HSE12 run on SrCo2Ga5 in Immm, (100) surface, 9.9 Å film (remark: doubtful: it includes the strain energy of another functional's geometry) finished: surface energy = 1.29 J/m²
DFT-PBEsol run on LiC2HO2 in P-1, (010) surface, 9.4 Å film finished: surface energy = 0.29 J/m²
WC run on LiN3 (lithium azide) in R-3m, No. 166, (11-20) facet, 4.9 Å film (remark: doubtful: it includes the strain energy of another functional's geometry) finished: surface energy = 0.26 J/m²
DFT (r2SCAN) run on (001) ScBN2 surface in C2/m, No. 12, 4.9 Å film finished: surface energy = 0.55 J/m²